First-principles data

r2SCAN on r2SCAN+rVV10 geometries run on ZrSiO4 with an amorphous structure, reaction Zr-O + H2O → Zr-OH + H-O of one molecule with one Zr-O bond, for one representative 2.12 Å Zr–O bond, attacked Zr coordinated by 7 O, leaving O by 3 Zr, at 109° and 132° to the breaking bond (remark: not checked against measurements; a learned potential made the glass; other bonds change too; the search is unsure in glasses with a metal; includes a lasting rearrangement of the glass) finished: E(pre-reaction complex) − E(empty glass) − E(free molecule) = -1.08 eV
rev-vdW-DF2 on r2SCAN+rVV10 geometries run on organosilicate glass (SiCOH) with one methyl group to three Si (modelled as Si30C10O55H30), reaction Si-O + HCl → Si-Cl + H-O of one molecule with one Si-O bond, at one 1.63 Å bond picked as typical, with the attacked Si bonded to 3 O and 1 C, and the leaving O to 2 Si at an angle of 144° to the bond (remark: not checked against measurements; the glass is a bond-switching model) finished: E(pre-reaction complex) − E(empty glass) − E(free molecule) = 0.30 eV
PBE0-D3(BJ) on r2SCAN+rVV10 geometries run on amorphous La2Si2O7, reaction Si-O + H2O → Si-OH + H-O of one molecule with one Si-O bond, at one 1.61 Å bond picked for a low transition state, with the attacked Si bonded to 4 O, and the leaving O to 1 Si and 2 La at angles of 115° and 144° to the bond (remark: not checked against measurements; a learned potential made the glass; other bonds change too; the search is unsure in glasses with a metal) finished: E(pre-reaction complex) − E(empty glass) − E(free molecule) = -0.21 eV
r2SCAN+rVV10 run on a-SiC:H (42 at.% H, Si40C44H60), reaction Si-Si + H2 → Si-H + H-Si of one molecule with one Si-Si bond, selected typical bond: 2.41 Å, target Si coordination: 3 C and 1 Si, leaving Si coordination: 3 C and 1 Si, angles to the bond at the leaving atom: 100°, 104°, 118° (remark: not checked against measurements; the glass is a bond-switching model; other bonds change too; the molecule is no longer intact at the start) finished: E(pre-reaction complex) − E(empty glass) − E(free molecule) = 1.81 eV
PBE0-D3(BJ) on r2SCAN+rVV10 geometries run on Zr2Al2O7 with an amorphous structure, reaction Al-O + H2O → Al-OH + H-O of one molecule with one Al-O bond, one scissile bond (1.81 Å, chosen for a low TS), attacked Al center bound to 5 O, leaving-group O to 1 Al and 2 Zr at 101° and 125° to the scissile bond (remark: not checked against measurements; a learned potential made the glass; other bonds change too; the search is unsure in glasses with a metal) finished: E(pre-reaction complex) − E(empty glass) − E(free molecule) = 0.05 eV
PBE0-D3(BJ) on r2SCAN+rVV10 geometries run on hybrid organosilica glass (SiCOH) with CH2 substituted for one in four bridging oxygens (simulation cell Si32C16O48H32), reaction Si-O + HCl → Si-Cl + H-O of one molecule with one Si-O bond, single typical site: bond length 1.62 Å, Si under attack with 4 O neighbors, departing O with 2 Si neighbors and a bond angle of 144° (remark: not checked against measurements; the glass is a bond-switching model) finished: E(pre-reaction complex) − E(empty glass) − E(free molecule) = -0.33 eV
rev-vdW-DF2 on r2SCAN+rVV10 geometries run on organosilicate glass (SiCOH) with two methyl groups to three Si (modelled as Si27C18O45H54), reaction Si-CH3 + HBr → Si-Br + CH4 of one molecule with one Si-CH3 bond, at one 1.84 Å bond picked as typical, with the attacked Si bonded to 3 O and 1 C, and the leaving C to 3 H and 1 Si at angles of 110°, 112° and 112° to the bond (remark: not checked against measurements; the glass is a bond-switching model) finished: E(pre-reaction complex) − E(empty glass) − E(free molecule) = -0.36 eV
r2SCAN+rVV10 run on borophosphosilicate glass with three B and two P to 14 Si (modelled as Si28B6P4O75), reaction P=O + HF → P(F)-OH of one molecule with one P=O bond, at one 1.45 Å bond picked as typical, with the attacked P bonded to O at 1.45, O at 1.57, O at 1.57 and O at 1.58 Å, and the double bond's O to P at 1.45 Å, the 1st of 2 such (remark: not checked against measurements; the glass is a bond-switching model) finished: E(pre-reaction complex) − E(empty glass) − E(free molecule) = -0.70 eV
rev-vdW-DF2 on r2SCAN+rVV10 geometries run on SiN:H (Si-rich, amorphous, H content 13 at.%, model Si52N56H16), reaction Si-N + H2 → Si-H + H-N of one molecule with one Si-N bond, for one 1.85 Å Si–N bond chosen for its low-energy transition state, attacked Si coordinated by 4 N, leaving N by 3 Si, Si–N–Si angles 110° and 131° to that bond (remark: not checked against measurements; the glass is a bond-switching model) finished: E(pre-reaction complex) − E(empty glass) − E(free molecule) = -0.12 eV
PBE0-D3(BJ) on r2SCAN+rVV10 geometries run on hydrogenated amorphous silicon carbonitride (SiCN:H) with 39% H (modelled as Si36N22C28H54), reaction Si-N + HBr → Si-Br + H-N of one molecule with one Si-N bond, at one 1.77 Å bond picked for a low transition state, with the attacked Si bonded to 1 H, 1 N and 2 C, and the leaving N to 1 H and 2 Si at angles of 114° and 121° to the bond (remark: not checked against measurements; the glass is a bond-switching model) finished: E(pre-reaction complex) − E(empty glass) − E(free molecule) = -0.46 eV
r2SCAN+rVV10 run on HfO2 with an amorphous structure, reaction Hf-O + H2 → Hf-H + H-O of one molecule with one Hf-O bond, one typical site: 2 Å bond, attacked Hf with 5 O neighbors, leaving O with 4 Hf neighbors, angles to the bond 102°, 108° and 123° (remark: not checked against measurements; a learned potential made the glass; other bonds change too; the search is unsure in glasses with a metal) finished: E(pre-reaction complex) − E(empty glass) − E(free molecule) = 1.23 eV
PBE0-D3(BJ) on r2SCAN+rVV10 geometries run on Zn2SiO4 with an amorphous structure, reaction Si-O + HF → Si-F + H-O of one molecule with one Si-O bond, for cleavage of an individual 1.6 Å Si–O bond chosen for a low-lying transition state, target Si bearing 4 O, departing O shared by 1 Si and 1 Zn, bridging angle 109° (remark: not checked against measurements; a learned potential made the glass; other bonds change too; the search is unsure in glasses with a metal; the molecule is no longer intact at the start) finished: E(pre-reaction complex) − E(empty glass) − E(free molecule) = -1.13 eV
r2SCAN on r2SCAN+rVV10 geometries run on amorphous SiOCN with 11% H (modelled as Si40O40N18C10H14), reaction Si-O + H2 → Si-H + H-O of one molecule with one Si-O bond, at one 1.68 Å bond picked for a low transition state, with the attacked Si bonded to 2 O, 1 N and 1 C, and the leaving O to 2 Si at an angle of 153° to the bond (remark: not checked against measurements; the glass is a bond-switching model) finished: E(pre-reaction complex) − E(empty glass) − E(free molecule) = -0.03 eV
rev-vdW-DF2 on r2SCAN+rVV10 geometries run on Hf2Si2O5N2 with an amorphous structure, reaction Si-O + HF → Si-F + H-O of one molecule with one Si-O bond, at one 1.64 Å bond picked for a low transition state and for a low product, with the attacked Si bonded to 3 O and 1 N, and the leaving O to 1 Si and 2 Hf at angles of 90° and 138° to the bond (remark: not checked against measurements; a learned potential made the glass; the search is unsure in glasses with a metal) finished: E(pre-reaction complex) − E(empty glass) − E(free molecule) = -0.50 eV
r2SCAN+rVV10 run on normal-density amorphous SiO2 generated by bond switching, reaction Si-O + HF → Si-F + H-O of one molecule with one Si-O bond, single typical site: bond length 1.63 Å, Si under attack with 4 O neighbors, departing O with 2 Si neighbors and a bond angle of 130° (remark: not checked against measurements; the glass is a bond-switching model) finished: E(pre-reaction complex) − E(empty glass) − E(free molecule) = -0.52 eV
r2SCAN on r2SCAN+rVV10 geometries run on amorphous silicon oxycarbide with 9% C and no H (modelled as Si42C10O64), reaction Si-O + H2 → Si-H + H-O of one molecule with one Si-O bond, at one 1.61 Å bond picked as typical, with the attacked Si bonded to 4 O, and the leaving O to 2 Si at an angle of 129° to the bond (remark: not checked against measurements; the glass is a bond-switching model) finished: E(pre-reaction complex) − E(empty glass) − E(free molecule) = 0.40 eV
r2SCAN+rVV10 run on a-SiN:H with 20 at.% H (Si44N62H26 model), reaction Si-H + NH3 → Si-NH2 + H2 of one molecule with one Si-H bond, one site selected for low final-state energy, d(Si–H) = 1.49 Å, attacked Si with 1 H and 3 N neighbors, leaving H with 1 Si (remark: not checked against measurements; the glass is a bond-switching model) finished: E(pre-reaction complex) − E(empty glass) − E(free molecule) = -0.69 eV
rev-vdW-DF2 on r2SCAN+rVV10 geometries run on amorphous H12Si108 (a-Si:H, 10 at.% H), reaction Si-H + H2O → Si-OH + H2 of one molecule with one Si-H bond, at one 1.5 Å bond picked for a low product, with the attacked Si bonded to 1 H and 3 Si, and the leaving H to 1 Si (remark: not checked against measurements; a learned potential made the glass; some cells of the glass have a lower form) finished: E(pre-reaction complex) − E(empty glass) − E(free molecule) = -0.13 eV
rev-vdW-DF2 on r2SCAN+rVV10 geometries run on Si2N2O with an amorphous structure, reaction Si-N + HBr → Si-Br + H-N of one molecule with one Si-N bond, N bound to 3 Si is displaced from Si with 2 O and 2 N ligands, at a single representative 1.75 Å bond forming Si–N–Si angles of 131° and 132° (remark: not checked against measurements; a learned potential made the glass) finished: E(pre-reaction complex) − E(empty glass) − E(free molecule) = 1.42 eV
rev-vdW-DF2 on r2SCAN+rVV10 geometries run on Si4O5N2 with an amorphous structure, reaction Si-O + H2O → Si-OH + H-O of one molecule with one Si-O bond, representative scissile bond of 1.61 Å, attacked Si center bearing 3 O and 1 N, departing O 2-fold coordinated by Si with a bond angle of 149° (remark: not checked against measurements; a learned potential made the glass) finished: E(pre-reaction complex) − E(empty glass) − E(free molecule) = -0.02 eV
r2SCAN on r2SCAN+rVV10 geometries run on fluorosilicate glass (SiOF) with 7% F (modelled as Si36F8O68), reaction Si-F + NH3 → Si-NH2 + HF of one molecule with one Si-F bond, at one 1.58 Å bond picked as typical, with the attacked Si bonded to F at 1.58, O at 1.61, O at 1.61 and O at 1.61 Å, and the leaving F to 1 Si (remark: not checked against measurements; the glass is a bond-switching model) finished: E(pre-reaction complex) − E(empty glass) − E(free molecule) = -0.34 eV
rev-vdW-DF2 on r2SCAN+rVV10 geometries run on Si32P4O74 model of phosphosilicate glass with one phosphorus atom per eight silicon atoms, reaction P-O + NH3 → P-NH2 + H-O of one molecule with one P-O bond, single 1.59 Å bond picked for low TS energy, attacked P 4-fold coordinated by O, leaving O 2-fold coordinated by P, bond angle at that O 132° (remark: not checked against measurements; the glass is a bond-switching model) finished: E(pre-reaction complex) − E(empty glass) − E(free molecule) = -0.25 eV
r2SCAN+rVV10 run on amorphous ZrO2, reaction Zr-O + H2 → Zr-H + H-O of one molecule with one Zr-O bond, at one 2.13 Å bond picked as typical, with the attacked Zr bonded to 6 O, and the leaving O to 3 Zr at angles of 110° and 143° to the bond (remark: not checked against measurements; a learned potential made the glass; other bonds change too; the search is unsure in glasses with a metal) finished: E(pre-reaction complex) − E(empty glass) − E(free molecule) = 1.48 eV
PBE0-D3(BJ) on r2SCAN+rVV10 geometries run on amorphous SiOₓ with x = 1.5 (modelled as Si44O66), reaction Si-O + HF → Si-F + H-O of one molecule with one Si-O bond, at one 1.64 Å bond picked as typical, with the attacked Si bonded to 4 O, and the leaving O to 2 Si at an angle of 124° to the bond (remark: not checked against measurements; the glass is a bond-switching model) finished: E(pre-reaction complex) − E(empty glass) − E(free molecule) = -0.43 eV
r2SCAN+rVV10 run on Y2Si2O7 with an amorphous structure, reaction Y-O + H2O → Y-OH + H-O of one molecule with one Y-O bond, at one 2.26 Å bond picked for a low product, with the attacked Y bonded to 8 O, and the leaving O to 1 Si and 2 Y at angles of 98° and 141° to the bond (remark: not checked against measurements; a learned potential made the glass; other bonds change too; the search is unsure in glasses with a metal) finished: E(pre-reaction complex) − E(empty glass) − E(free molecule) = -1.74 eV
PBE0-D3(BJ) on r2SCAN+rVV10 geometries run on TiO2 with an amorphous structure, reaction Ti-O + NH3 → Ti-NH2 + H-O of one molecule with one Ti-O bond, one site picked for a low-lying product, d(Ti–O) = 1.79 Å, ∠Ti–O–Ti = 138°, attacked Ti bound to 5 O, leaving O to 2 Ti (remark: not checked against measurements; a learned potential made the glass; other bonds change too; the search is unsure in glasses with a metal) finished: E(pre-reaction complex) − E(empty glass) − E(free molecule) = -0.81 eV
r2SCAN+rVV10 run on AlN with an amorphous structure, reaction Al-N + H2O → Al-OH + H-N of one molecule with one Al-N bond, at one 2.04 Å bond chosen for a low-lying TS, where the attacked Al has 4 N neighbors and the leaving N has 4 Al, at 87°, 114° and 116° to the bond (remark: not checked against measurements; a learned potential made the glass; the search is unsure in glasses with a metal) finished: E(pre-reaction complex) − E(empty glass) − E(free molecule) = 0.04 eV
rev-vdW-DF2 on r2SCAN+rVV10 geometries run on amorphous SiBCN with 8% H (modelled as Si28B24N54C8H10), reaction Si-N + NH3 → Si-NH2 + H-N of one molecule with one Si-N bond, at one 1.74 Å bond picked as typical, with the attacked Si bonded to 4 N, and the leaving N to 1 B and 2 Si at angles of 116° and 121° to the bond (remark: not checked against measurements; the glass is a bond-switching model; other bonds change too; this glass's gap and easiest reactions may be those of defects) finished: E(pre-reaction complex) − E(empty glass) − E(free molecule) = 0.43 eV
rev-vdW-DF2 on r2SCAN+rVV10 geometries run on SrTiO3 with an amorphous structure, reaction Sr-O + H2O → Sr-OH + H-O of one molecule with one Sr-O bond, for cleavage of one typical Sr–O bond of length 2.59 Å, Sr center bound to 7 O, departing O bound to 1 Ti and 3 Sr, angles at O of 89°, 97° and 110° to the bond (remark: not checked against measurements; a learned potential made the glass; other bonds change too; the search is unsure in glasses with a metal) finished: E(pre-reaction complex) − E(empty glass) − E(free molecule) = 0.10 eV
PBE0-D3(BJ) on r2SCAN+rVV10 geometries run on amorphous Ta2O5, reaction Ta-O + H2O → Ta-OH + H-O of one molecule with one Ta-O bond, at one 2.07 Å bond picked as typical, with the attacked Ta bonded to 6 O, and the leaving O to 3 Ta at angles of 106° and 106° to the bond (remark: not checked against measurements; a learned potential made the glass; other bonds change too; the search is unsure in glasses with a metal) finished: E(pre-reaction complex) − E(empty glass) − E(free molecule) = 0.24 eV